First-principles data

Q: What does HSE06 on r²SCAN geometries give for a Ga atom (bonded to 4 O; 3.51 Å from the defect) at an O vacancy holding one H (charge -1; as H on metal; the missing O was bonded to 1 In, 1 Ga and 1 Zn; nearest metals Ga at 1.8 Å, Zn at 2.0 Å, In at 2.5 Å, Zn at 3.0 Å and Zn at 3.3 Å) in amorphous In-Ga-Zn-O (In:Ga:Zn = 2:1:2) (remark: such values missed their lab check; a learned potential made the glass; it may ionize in a larger cell; metals trap two of the electrons, and in HSE06 such forms are almost never as stable as charge +1; includes a lasting rearrangement of the glass)?
A: The C_Q(⁷¹Ga) is -8.0 MHz.

Task: estimate the PBEsol + Boltzmann transport with a constant mean free path result for tetragonal Ni₁₁Zr₉ [I4/m] (r2SCAN-relaxed structure) (remark: the same calculation in r2SCAN missed its lab check).
Answer: ordinary Hall coefficient for B ∥ a and ω_cτ ≪ 1 at 295 K (R_H < 0 for electrons) 3.28 ×10⁻¹⁰ m³/C, ordinary Hall resistivity per unit field ρ_H/B at 295 K for weak B along c (negative for electron-like conduction) 5.11 ×10⁻¹⁰ m³/C and directionally averaged low-field Hall coefficient R_0 at T = 295 K 3.89 ×10⁻¹⁰ m³/C

Task: estimate the r²SCAN result for an O atom (bonded to 3 Ga; 3.68 Å from the defect) at an O vacancy (charge +2; the missing O was bonded to 3 Ga; nearest metals Ga at 2.4 Å, Ga at 2.5 Å, Ga at 2.6 Å, Ga at 3.5 Å and Ga at 3.5 Å) in amorphous Ga2O3 (remark: such values missed their lab check; a learned potential made the glass; includes a lasting rearrangement of the glass).
Answer: C_Q(¹⁷O) 3.73 MHz and η_Q 0.17

Task: estimate the r²SCAN+rVV10 result for GaEt3 adsorbed on bare RuAl(110) (coverage 1.00 × 10¹⁴ cm⁻², molecular state) (remark: partly dissociated, with a bond stretched by over 18%; at best metastable, as a reacted form is lower in r2SCAN+rVV10).
Answer: shortest bond from adsorbate Ga to surface Ru 2.53 Å, shortest bond from adsorbate Ga to surface Al 2.64 Å, shortest bond from adsorbate C to surface Ru 2.29 Å, shortest bond from adsorbate H to surface Ru 2.02 Å, largest adsorption-induced change in Ga-C bond length 0.414 Å and largest adsorption-induced change in C-H bond length 0.037 Å